DFT results

## La2IrAu3Al4 in No. 21, Ag(Au) (4-fold site), substitution level 1/9
r²SCAN results
unit-cell parameter a: 6.217 Å
lattice parameter b: 6.239 Å
c: 10.44 Å
⟨d⟩ from the doped site to its 4 NNs: 2.557 Å
ΔV_atom/V_atom: 0.189 %

## MgZrRh in No. 62, Cu(Rh), substitution level 1/8
r²SCAN results
unit-cell parameter a: 5.653 Å
lattice parameter b: 4.718 Å
c: 8.187 Å
⟨d⟩ from the doped site to its 8 NNs: 2.826 Å
ΔV_atom/V_atom: 0.178 %

## Ca5InGa2 in No. 69
r²SCAN results
unit-cell parameter a: 11.40 Å
lattice parameter b: 11.40 Å
c: 14.98 Å

## silicon (Si) in No. 17, B(Si) (site 7 of 7), substitution level 1/36
r²SCAN results
unit-cell parameter a: 5.355 Å
lattice parameter b: 12.96 Å
c: 5.250 Å
⟨d⟩ from the doped site to its 4 NNs: 2.076 Å
ΔV_atom/V_atom: -2.443 %

## Y4AlS3 in No. 65, P(S) (site 2 of 2), substitution level 1/12
r²SCAN results
unit-cell parameter a: 8.192 Å
lattice parameter b: 11.42 Å
c: 3.905 Å
⟨d⟩ from the doped site to its 6 NNs: 2.808 Å
ΔV_atom/V_atom: 0.552 %

## delafossite silver aluminate in No. 166, Cr(Ag), with 7.69% chromium
r²SCAN results
unit-cell parameter a: 2.879 Å
c: 18.36 Å
⟨d⟩ from the doped site to its 2 NNs: 2.029 Å
ΔV_atom/V_atom: -0.246 %

## Sr4MnSnO8 in No. 123, Se(O) (next to 1 Sn), substitution level 1/16
r²SCAN results
remark: not the ground state
unit-cell parameter a: 3.960 Å
c: 13.31 Å
d_avg (doped site to nearest atom): 2.772 Å
ΔV_atom/V_atom: 7.375 %

## GdLaO2 in No. 166
GGA-PBEsol results
unit-cell parameter a: 3.489 Å
c: 17.43 Å
theoretical density: 8.900 g/cm3
mean nearest-neighbour (NN) spacing: 2.432 Å
mean bond length at the La site for 6-fold coordination: 2.599 Å

## Au3Sb2 in No. 166
r²SCAN results
unit-cell parameter a: 3.994 Å
c: 24.38 Å

## Ca2NiZn7 in C222
r²SCAN results
unit-cell parameter a: 5.734 Å
lattice parameter b: 5.770 Å
c: 10.78 Å

## Ta5Nb2MoC8 in C2/m, Zr substituting for Nb, 1 in 4
r²SCAN results
unit-cell parameter a: 10.95 Å
lattice parameter b: 6.319 Å
c: 6.321 Å
⟨d⟩ from the doped site to its 6 NNs: 2.281 Å
ΔV_atom/V_atom: 0.838 %

## V2Ir9Zn in No. 123, Ti(V), substitution level 1/8
r²SCAN results
unit-cell parameter a: 3.823 Å
c: 11.46 Å
⟨d⟩ from the doped site to its 12 NNs: 2.713 Å
ΔV_atom/V_atom: 0.276 %